crystal	space group	case	method	remark	result
reaction MoH2(cyclo[CCHCHCHCH])(Cp)* → MoH2(Cp)* + cyclo[CCHCHCHCH]* on Mo/N-terminated β-Mo2N(001)	-	-	harmonic transition-state theory on optB88-vdW//rev-vdW-DF2	the same calculation in rev-vdW-DF2 missed its lab check on barriers; an adsorbate's ring lies on the surface, and has nearly left its metal	log10 of the forward rate constant in s⁻¹ at 200 °C 11.7; log10 of the forward rate constant in s⁻¹ at 300 °C 12.1; log10 of the forward rate constant in s⁻¹ at 400 °C 12.3
(101) surface of α-cristobalite SiO₂ with 4.9 Q³ silanols/nm²	-	band of the O-H stretch of hydrogen-bonded OH bonded to Hf and Si (one mode per cell) at the reacting site after the step Hf-O-H* + InMe3 → Hf-O-InMe2* + CH4 (earlier: HfCl4 binds at O-H and loses Cl as HCl, then H2O replaces the grafted group's Cl with OH, releasing HCl (three times)), 1.6 nm² cell	DFT (PBEsol)	not checked against measurements; noisy force constants; the product may have lower forms; rough, from few k-points	I_IR per cell (in-plane, x + y) 340 km/mol
SiH₃CH₃ adsorbed on Si-terminated MnP-type RhSi(011) (axes b < a < c) precovered with 8.8 Cl per nm²	-	1.58 nm² cell	rev-vdW-DF2	a pose with a barely broken bond is lower; an adsorbed state may be short-lived	C–H bond length in the adsorbate 1.10 angstrom; C–Si bond length in the adsorbate 1.88 angstrom; d_max(Si-H) within the adsorbate 1.50 angstrom
amorphous In-Ga-Zn-O (In:Ga:Zn = 2:1:3)	-	O atom (bonded to 2 In and 2 Zn; 2.83 Å from the defect) at an O vacancy (charge +2; the missing O was bonded to 2 In and 1 Zn; nearest metals Zn at 2.3 Å, In at 2.3 Å, In at 2.8 Å, In at 3.1 Å and In at 3.2 Å)	HSE06 on r²SCAN geometries	such values missed their lab check; a learned potential made the glass	NQCC C_Q for ¹⁷O 4.17 MHz
CH2CC adsorbed on Al-terminated D023-ZrAl3(110)	-	-	rev-vdW-DF2	-	Bader net charge Q_ads -2.35 e; work-function difference between the surface with and without the adsorbate, one adsorbate per 1.47 nm² -0.04 eV; wavenumber of the stiffest harmonic adsorbate mode 3041 1/cm
HfSi(210) surface reaction CHCHC* → CCHC* + H* (Si-terminated slab, cell edges b < c < a)	-	-	harmonic transition-state theory on optB88-vdW//rev-vdW-DF2	the same calculation in rev-vdW-DF2 missed its lab check on barriers	log10 of the forward rate constant in s⁻¹ at 200 °C 0.9; log10 of the forward rate constant in s⁻¹ at 300 °C 3.1; log10 of the forward rate constant in s⁻¹ at 400 °C 4.6; lg(k_rev/s⁻¹) at 300 °C, site-normalised, unit coverages 7.4
Al(C₂H₅)Cl* → Al(C₂H₅)* + Cl* on Al/Cu-terminated θ-CuAl₂(101)	-	-	harmonic transition-state theory on r²SCAN+rVV10//rev-vdW-DF2	the same calculation in rev-vdW-DF2 missed its lab check on barriers; the surface itself rearranges	log10 of the forward rate constant in s⁻¹ at 200 °C 10.2; log10 of the forward rate constant in s⁻¹ at 300 °C 10.5; log10 of the forward rate constant in s⁻¹ at 400 °C 10.8; lg(k_rev/s⁻¹) at 300 °C, site-normalised, unit coverages 8.9
GaSb	-	interstitial Al, charge +1	DFT (r2SCAN)	-	diagonal element of the isotropic on-site force-constant matrix of Al 3.7 eV/Å²
aqueous cleavage of the Si-Si bond of SiF2-Si on an edge of a ten-atom cage cut from silicon and capped with H, as on a (100) face (a cluster model of silicon) by acid hydrolysis with H3O⁺	-	3 further explicit waters, etchant at 1 mol/L, associative path	ωB97M-V/SMD//B3LYP-D4	this method missed its lab check; in ωB97M-V/SMD it lies below a neighboring minimum, so is no barrier from that side; probably too high, as the hydronium must stay beside the bond	ΔG(separated reactants → TS2) at 25 °C (H transfer) 76.0 kJ/mol; ΔG(TS4) vs. separated reactants (H transfer, 25 °C) 117.1 kJ/mol
bare MgO(100) slab	-	one impact of a neutral 25 eV Ar atom, incident along the normal, aimed at a point 0.1 Å from the highest atom, which is O, on a line that passes 0.09 Å from O at the top and 0.10 Å from Mg 2.1 Å below the top, slab at 0 K	r²SCAN molecular dynamics	not checked against measurements; one trajectory, not a mean	angle of reflection θ_r of Ar relative to the normal 13 °; deflection angle of the reflected Ar from its incoming direction 167 °
OsAl	Pm-3m	Li migration by the vacancy mechanism, on Al's site, paired with a vacancy of Al	RPBE on r²SCAN geometries	not checked against measurements; a lower, disordered structure isn't counted; in the lowest pair an atom of Os has filled the Al vacancy and left its own site empty	solute–vacancy binding energy (positive = attractive) 0.31 eV
SiO₂ on (11̄00) GaN	-	Si atom (bonded to 4 O at 1.59 to 1.85 Å; 2.7 Å from the defect's centre; 5.6 Å into the amorphous SiO2 from the interface) at an O vacancy (charge +2; 5.5 Å into the amorphous SiO2 from the interface) in a stack	PBEsol ΔSCF on HSE06 geometries	atoms' shifts narrowly missed their lab check; one small model of the interface; the frozen core made Si's shifts 12% too large in test molecules	ΔE_B(Si 2p) relative to the same atom in the defect-free system 2.33 eV; initial-state Si 2p binding energy shift relative to the same atom in the defect-free structure 2.56 eV; final-state term of ΔE_B(Si 2p) relative to the same atom in the defect-free model -0.23 eV
AbC–BaaB-stacked antiparallel van der Waals heterobilayer of GaSe-type AlSe on HfSe₂	-	sites lettered from the bottom, anions in capitals, strained to a common lattice	rev-vdW-DF2	not checked against measurements; sensitive to the choice of valence shells	energy relative to AbC AccA stacking 13.94 meV per unit cell; interlayer distance between facing atomic planes 3.221 angstrom
a single Mn adatom on W(110) under 3% of biaxial compression	-	-	transition-state theory on RPBE with r²SCAN+rVV10's prefactor	not checked against measurements	hop frequency per pathway in the easiest direction at 25 °C 5.3e+06 s⁻¹; hop frequency per pathway in the easiest direction at 100 °C 7.3e+07 s⁻¹; hop frequency per pathway in the easiest direction at 250 °C 1.5e+09 s⁻¹; hop frequency per pathway in the easiest direction at 400 °C 7.6e+09 s⁻¹
rutile (TiO₂)	-	vanadium substituting for Ti, charge 0, spin 1/2, about C2v symmetry, nucleus: O with 2 Ti at 1.89 Å and 1 V at 2.16 Å, 2.16 Å from the atom with the most spin	PBEsol on HSE06 geometries	its structure isn't quite that of the measured centre	a_iso(¹⁷O) 0.54 MHz; ¹⁷O anisotropic hfi parameter (A∥ − a)/2 -0.33 MHz; ¹⁷O NQCC -1.69 MHz; net spin within the atom's Voronoi cell -0.003 electrons
Pt	Fm3̄m	suspended (111)-oriented film, 0.68 nm in thickness,, 3 atomic layers, with 7.5 F atoms/nm² adsorbed in an ordered layer on the top face, 300 K, current along [1-21]	DFT (PBEsol)	not checked against measurements	ballistic conductance per unit width G/W 14.3 G₀/nm; specific ballistic conductance G_b/A 1.63 ×10¹⁵ S/m²; ballistic conductance per unit area normalised by its bulk value 0.754; (σ/τ)/(σ/τ)_bulk at equal constant τ 0.630; ballistic conductance relative to the clean film along the same crystal direction 0.904
α-quartz GeO₂	-	pair made of N substituting for O and N substituting for O, charge -1, spin 1/2, about C1 symmetry, nucleus: N with 2 Ge at 1.75 Å, part of the defect, 2.83 Å from the atom with the most spin	PBEsol on HSE06 geometries	this charge is never the stable one	¹⁴N Fermi contact hyperfine constant 56.6 MHz; nitrogen-14 anisotropic hyperfine parameter (A∥ − a)/2 7.02 MHz; C_Q(¹⁴N) -3.83 MHz; net spin within the atom's Voronoi cell 0.169 electrons
gaseous SePh2⁺	-	doublet, cation of: diphenylselenium	ωB97X-D3(BJ)	-	Hirshfeld charge q(Se) 0.41 e; Hirshfeld charge on each phenyl ligand 0.29 e; integrated spin density on the Se atom (Hirshfeld partitioning) 0.56; Hirshfeld spin population on each phenyl ligand 0.22
interstitial F beneath the N-terminated (101̄1) surface of ε-TaN	-	the most weakly bound atom of an adsorbed layer of 9.5 F atoms/nm² (8 per cell), with the others left on the surface, most stable site 2.15 to 4.3 Å deep	BEEF-vdW on rescaled rev-vdW-DF2 geometries	the same calculation in rev-vdW-DF2 missed its lab check on pure metals	ΔE vs. F(ads) 2.69 eV
Al₂SiO₅ on (0001) GaN	-	N atom (bonded to 4 Ga at 1.89 to 2.04 Å; 1.9 Å from the defect's centre; 1.5 Å into the GaN from the interface at the Ga face (0001) of GaN) at a Ga dangling bond (backed by three N) (charge +1; 1.2 Å into the GaN from the interface at the Ga face (0001) of GaN) in a stack	hybrid DFT (HSE06)	one small model of the interface	IAO partial charge on N in the ground state -0.85 e
Al(CH₃)₂Cl + RuF₅ → Al(CH₃)₂ClF + RuF₄ reaction with all species adsorbed on Al/Ru-terminated RuAl(110)	-	-	harmonic transition-state theory on r²SCAN+rVV10//rev-vdW-DF2	the same calculation in rev-vdW-DF2 missed its lab check on barriers; an adsorbate has partly split; the energy of spin polarization is rev-vdW-DF2's; the path may rise further; only an estimate, as no saddle converged; the slab's lower magnetic state isn't used; further bonds break past the saddle	lg(k_rev/s⁻¹) at 300 °C, site-normalised, unit coverages 0.3
V_O near the a-Al₂O₃/β-Ga₂O₃(2̄01) interface	-	5.0 Å into the amorphous Al2O3 from interface 1, at a site bonded to 3 Al	hybrid DFT (HSE06)	one site in one model; a metastable level; this method missed its lab check	thermodynamic transition level ε(+1/0) relative to the β-Ga₂O₃ VBM 4.06 eV; transition level below conduction band of β-Ga2O3 (+1/0) 0.13 eV; +1/0 trap level above the valence band edge of amorphous Al₂O₃ 3.39 eV; CTL (+1/0) depth below the a-Al₂O₃ CBM 2.05 eV
gas-phase silyl group transfer between Ta(CH₃O)₅ and SiH₄ producing Ta(CH₃O)₄(SiH₃) and CH₃OH	-	-	PW6B95-D3(BJ)//ωB97X-D3(BJ)	not checked against measurements	reaction enthalpy ΔH_r (298 K) 121.4 kJ/mol
m-HfO₂(1̄11) surface, modified from bare by replacing O with 2 Cl (0.8 nm⁻²)	-	recoil ejection of Hf from the surface, kick along the outward normal to the Hf atom, which has 5 Hf-O and 2 Hf-Cl bonds to the surface and lies 1.77 Å below the highest atom, 1.31 nm² cell at 0 K	r²SCAN molecular dynamics	not checked against measurements; may be off, as the trajectory didn't conserve energy well; it passes close to another atom; from the kinematics of one elastic head-on hit from behind, so not a sputtering threshold	minimum He ion energy needed to transfer the threshold recoil energy 290 eV; minimum Ne ion energy needed to transfer the threshold recoil energy 68.2 eV; minimum Ar ion energy needed to transfer the threshold recoil energy 41.6 eV; minimum Kr ion energy needed to transfer the threshold recoil energy 28.6 eV; minimum Xe ion energy needed to transfer the threshold recoil energy 25.5 eV; electron beam energy at the knock-on threshold 1020 keV